DFT results

formula	space group	case	theory	result
Ga2PAs	Cm, monoclinic	+1.5% isotropic strain within the (001) plane	GGA-PBE	longest center-to-vertex distance in the As coordination polyhedron 2.503 Å; perpendicular strain ε⊥ along the (001) normal -0.978 %
Y2GaIn2As	Amm2	at 1 GPa	GGA-PBE	longest center-to-vertex distance in the As coordination polyhedron 3.246 Å; relative volume variation -1.553 %